Q: What does DFT-r2SCAN give for titanium incorporated on the silicon sublattice adjacent to a silicon-on-carbon antisite in 4H-SiC (#186) (4H polytype, charge +3, Cs symmetry, local vibrational mode: the 5th highest of 6, mostly of atoms other than the defect's Si, in a phonon gap) (remark: its lab check passed, but had no case like this; the ground state's spin is unsure)?
A: The harmonic wavenumber is 649 cm-1.

Task: estimate the rev-vdW-DF2 result for the band of the scissor of CH2 bonded to C and Si (one mode per cell) at the reacting site after the step O-H* + O-Si(nPr)Cl2* → (O)2Si(nPr)Cl* + HCl (earlier: Si(nPr)Cl3 binds at O-H and loses Cl as HCl) on a-SiO$_{2}$ with 4.1 surface OH sites per nm² (simulation cell of 1.5 nm²) (remark: such values missed their lab check in r2SCAN+rVV10; one small patch, and a learned potential made the glass; the product may have lower forms).
Answer: harmonic wavenumber 1384 cm-1

Task: estimate the DFT-PBEsol result for the band of the Al-O stretch of OH bonded to Al (mixed with the bend of OH bonded to Al; the 2nd highest in wavenumber of 3 such; one mode per cell) on a-Al$_{2}$O$_{3}$ with 7.2 surface OH sites per nm² (simulation cell of 1.1 nm²) (remark: such values missed their lab check in r2SCAN+rVV10; one small patch, and a learned potential made the glass).
Answer: harmonic wavenumber 771 cm-1

Q: What does rev-vdW-DF2 give for the band of the symmetric Ru-Si stretch of SiH bonded to three Ru (one mode per cell) at the reacting site after the step SiH3* → SiH2* + H* (earlier: SiH4 dissociates at its bond to H) on Ru(0001) with no preadsorbed species (simulation cell of 1.0 nm²) (remark: such values missed their lab check in r2SCAN+rVV10; other bonds also changed, which the equation doesn't show; the product may have lower forms)?
A: The harmonic wavenumber is 416 cm-1.